First-principles data

KNaO (P3m1, trigonal) by optB86b-vdW (remark: doubtful: it includes the strain energy of another functional's geometry) => mixing enthalpy with respect to P-3m1 Na2O and P-3m1 K2O -23.69 meV/atom